First-principles data

We ran PET-OMat-S (machine-learned potential) on γ-Si3N4 in Fd-3m (+1% biaxial strain in the (001) plane) and found that its elastic strain energy is 2.945 meV/atom and its average in-plane normal stress (+ tensile, − compressive) is 5.476 GPa.

We ran DFT-LDA on PbAl₂ZrO₆ in I-42m, tetragonal and found that its formation energy per atom is -2.89 eV per atom.

We ran DFT (PBE) on rokühnite (H₄FeO₂Cl₂) and found that its max. atomic spin moment ms is 3.315 Bohr magnetons.

When Ta₃As₅ in P4/mmm, tetragonal is calculated with PW91, the DOS near EF (about ±0.2 eV) is 0.720 states/eV per atom.

When Ti₅Cr₂Cu₂₁ in P-3m1, trigonal is calculated with DFT (PBE), the a is 5.356 angstrom and the cell length c is 14.98 angstrom.

When Sr2MnO4 in I4/mmm is calculated with DFT (PBEsol) (remark: not the ground state), the formation energy per atom is -2.57 eV per atom.

We ran r2SCAN meta-GGA on GaScBN₃ in P3m1, trigonal and found that its effective mass of electrons is 0.27 m₀.

When Sn₄C₃Ge in P3m1, trigonal is calculated with DFT-LDA (remark: doubtful: it includes the strain energy of another functional's geometry), the formation energy per atom is 0.79 eV per atom.

We ran r2SCAN meta-GGA on Ge₅C₃ in Pm, monoclinic and found that its DOS near EF (about ±0.2 eV) is 0.053 states/eV per atom.

We ran DFT-LDA on Tl₂PbSnBr₆ in P4/m, tetragonal (under 4 GPa pressure) and found that its cell volume per atom is 30.6 Å^3/atom.

We ran PET-MAD-S 1.6 (machine-learned potential) on Hf₄CN₃ in Cmmm, orthorhombic ([100] axis strained uniaxially by -3%) and found that its cell volume per atom is 11.7 Å^3/atom.

We ran SCAN on Ag₆SbAsO₈ in P23, cubic and found that its DOS near EF (about ±0.4 eV) is 0.339 states/eV per atom.

When Mn₃Al₂VO₈ in C2/m, monoclinic is calculated with PBE+U, the a is 10.23 angstrom, the b-axis lattice constant is 5.920 angstrom, the cell length c is 6.132 angstrom and the β (conventional cell) is 124.3 degrees.

When PtPd₂NiSi₄ in Pm, monoclinic ([010] axis strained uniaxially by +3%) is calculated with DFT (PBEsol), the largest Pt–ligand distance in the first coordination shell is 2.834 angstrom and the mean transverse normal strain is -1.149 %.

We ran optB88-vdW on BSCCO-2212 (Bi₂Sr₂CaCu₂O₈) in I4/mmm, tetragonal (under 3 GPa pressure) and found that its DOS near EF (about ±0.4 eV) is 0.163 states/eV per atom.

We ran DFT (PBEsol) on an atomically thin sheet of HgBiSeS₂ and found that its mean nearest-neighbour distance is 2.422 angstrom, its thickness between the outermost atoms is 5.845 angstrom, its a is 5.817 angstrom, its b-axis lattice constant is 6.474 angstrom and its average Bi-site bond length (3 nearest neighbors) is 2.790 angstrom.

We ran DFT (PBEsol) on WSiGe in P3₂12, trigonal and found that its lowest ω_opt(Γ) (< 0 if imaginary) is 128.8 cm-1.

When AgInSeS in I212121 (+2% biaxial strain in the (010) plane) is calculated with DFT (PBE), the elastic strain energy is 2.634 meV/atom and the average in-plane normal stress (+ tensile, − compressive) is 0.795 GPa.

When ordered ZnS₀.₅Se₀.₅ in P3m1, trigonal ([0001] axis strained uniaxially by -2.25%) is calculated with TASK, the calculated energy gap is 3.28 eV.

We ran DFT (PBEsol) on CoFe in P-3m1 (-1% biaxial strain in the (10-10) plane) (remark: doubtful) and found that its cell length c is 7.780 angstrom, its ρ_calc is 9.452 g/cm^3, its mean nearest-neighbour distance is 2.383 angstrom, its minimum distance from Co to its nearest neighbors is 2.410 angstrom, its largest Co–ligand distance in the first coordination shell is 2.456 angstrom and its relative change in the (10-10) interplanar spacing is 0.570 %. When unstrained CoFe (phase not stated) is measured, the density is 8.3 g/cm³ (Permendur, nominal 50% Co).

We ran DFT (PBE) on Sc₄Co₄Ge₅Si₂ in I4/mmm, tetragonal and found that its formation energy per atom is -0.67 eV per atom.

We ran PET-OMat-S+D3(BJ) (machine-learned potential) on Li₂ZrSO₆ in R3, rhombohedral and found that its elastic constant C44 is 132.9 GPa, its νH is 0.227, its vL (polycrystal) is 8.309 km/s, its polycrystalline transverse sound velocity is 4.936 km/s and its Debye characteristic temperature from elastic data is 776.6 K.

We ran SevenNet-l3i5 (machine-learned potential) on Fe3CoPdNi in Cm (+1.2% uniaxial strain along [001]) and found that its elastic strain energy is 0.432 meV/atom and its stress along the uniaxial loading direction (positive for tension) is 0.903 GPa.

When CdMnTi₂O₆ in R3, rhombohedral (-0.75% biaxial strain parallel to (0001)) is calculated with DFT (PBE), the max. atomic spin moment ms is 3.993 Bohr magnetons, the elastic strain energy is 1.466 meV/atom and the average in-plane normal stress (+ tensile, − compressive) is -2.588 GPa.